crystal & space group & system & theory & remark & top optical phonon [cm-1] \\
\hline
SrCd2As2 & P-3m1 & +2.4% biaxial strain in the (0001) plane & GGA-PBEsol & without LO-TO splitting & 160 \\
CdPbSTe & P3m1 & - & PET-MAD-S 1.6 (machine-learned potential) & without LO-TO splitting & 234 \\
RuPtPdNi & Pmmm & - & PET-OMat-S (machine-learned potential) & without LO-TO splitting & 216 \\
Mn$_2$ZnCuIn$_8$ & P422 & - & MACE-MPA-0 (machine-learned potential) & without LO-TO splitting & 177 \\